First-principles data

GaB2P2Sb in P3m1; MS0; mean electron effective mass 0.33 m_e
calcium cadmium germanide CaCdGe in P4/nmm, no. 129, on the lattice of CaMgGe; DFT-HSE06 (remark: without LO-TO splitting); highest zone-center phonon frequency 190 cm-1
Ru3NiSi2 in P-4m2; DFT-HSE06; formation energy -0.24 eV/atom
RaSnCl5F in Cm, no. 8; DFT-PBEsol; mean electronic relative permittivity 3.291; long-wavelength refractive index (mean over directions) 1.814
Fr2NaH3 in I4/mmm; DFT-PBEsol (remark: without LO-TO splitting); highest zone-center phonon frequency 809 cm-1
scandium rhodium boride ScRh3B2 in P6/mmm, no. 191; PET-OMAD-S (machine-learned potential); shear modulus (Hill average) 96.60 GPa; Young's modulus (Hill average) 253.4 GPa; elastic constant C11 371.4 GPa; elastic constant C12 110.8 GPa; elastic constant C13 194.3 GPa; elastic constant C33 278.7 GPa
Pt4SSe7 in P3m1, no. 156; optB88-vdW; density of states within about 0.4 eV of the Fermi level 0.225 states/eV per atom
tungsten gallium germanide W4GaGe in P4/mmm, no. 123; DFT-r2SCAN; density 15.79 g/cm³; mean distance to the nearest neighbour 2.706 Å; lattice constant a 3.264 Å; lattice constant c 8.668 Å; mean distance from the W site to its 14 nearest neighbours 2.899 Å